Task: estimate the r2SCAN+rVV10 result for Ta6Ni7 (R-3m).
Answer: volume 13.5 A^3/atom

Task: estimate the r2SCAN+rVV10 result for Nb2 O14 S3(010) (Pna21).
Answer: surface energy γ 0.61 J/m²